With revPBE+D3(BJ), we obtain for Ag₃Cl₂Br (P6̄m2) (remark: doubtful) a hole mass (harmonic mean over directions) of 1.204 m_e.
Calculations on W3MoSe8 (Pmm2) (-1.6% uniaxial strain along [100]) with rev-vdW-DF2 yield a hole mass (harmonic mean over directions) of 0.979 m_e, an energy relative to the unstrained cell of 3.220 meV/atom and a uniaxial stress, positive in tension of -3.089 GPa.
With SCAN, we obtain for a two-dimensional structure of HfPtS₂Se₂ (in-plane εxx = εyy = +3.2%) (remark: doubtful) a hole mass (harmonic mean over directions) of 0.427 m_e.
Calculations on Zn₃SiO₅ (P4/nmm) ((001) biaxial strain, ε = -1%) with DFT-PBE (remark: doubtful) yield a hole mass (harmonic mean over directions) of 1.469 m_e.
With DFT (LDA), we obtain for perovskite CsCdF₃ ((111) biaxial strain, ε = +1%) (remark: doubtful) a hole mass (harmonic mean over directions) of 1.012 m_e.
Calculations on TaSbV₂O₁₀ (P4) ((001) biaxial strain, ε = +0.8%) with DFT-PBEsol (remark: doubtful) yield a hole mass (harmonic mean over directions) of 1.847 m_e.
With DFT-r2SCAN, we obtain for SrPbTi₂O₆ (P4mm) a hole mass (harmonic mean over directions) of 0.522 m_e.
Calculations on Na₃H₆TaO₇ (R3) with DFT-PBE (remark: doubtful) yield a hole mass (harmonic mean over directions) of 4.870 m_e.
With DFT-r2SCAN, we obtain for hexagonal K₃Sb (at 1 gigapascals) (remark: doubtful) a hole mass (harmonic mean over directions) of 1.449 m_e.
Calculations on ordered MgSn₀.₅Si₀.₅N₂ (C2) (+3.6% (001) biaxial strain, out-of-plane dimension fixed) with DFT-PBE yield a hole mass (harmonic mean over directions) of 5.136 m_e, an energy relative to the unstrained cell of 32.42 meV/atom and a mean in-plane stress, positive in tension of 10.90 GPa.
With PBE+D3, we obtain for SiO₂ (C2/c) ((001) biaxial strain, ε = -0.75%) (remark: doubtful) a hole mass (harmonic mean over directions) of 4.849 m_e.
With r2SCAN+D3(BJ), we obtain for ordered W₀.₅Mo₀.₅SSe (Cm) (+1.5% (100) biaxial strain, out-of-plane dimension fixed) a hole mass (harmonic mean over directions) of 0.729 m_e, an energy relative to the unstrained cell of 6.780 meV/atom and a mean in-plane stress, positive in tension of 3.811 GPa.